Calculated properties

| Crystal | Symmetry | Functional | Result |
|---|---|---|---|
| Na$_{2}$MgSiO$_{4}$ | Pc | r2SCAN shifted to the HSE06 gap | onset of direct absorption at 1 per μm 6.51 eV; calculated onset above band gap 0.87 eV; onset of direct absorption at 10 per μm 6.93 eV; direct absorption at 589 nm 0.00 per μm; efficiency of an ideal solar cell 0.5 μm thick by direct absorption 0.0 % |
| BaSr3Sb3 | P213 | r2SCAN+rVV10 | calculated band gap with spin-orbit coupling 0.00 eV |
| V$_{7}$Zn | R$\bar{3}$m | r2SCAN | magnetic moment 0.06 μB per atom |
| LaSc$_{2}$NiRh$_{2}$Sn$_{3}$ | Amm2 | r2SCAN | reflectance (450 nm) 52 %; reflectance (550 nm) 51 %; reflectance (633 nm) 53 %; reflectance (650 nm) 53 % |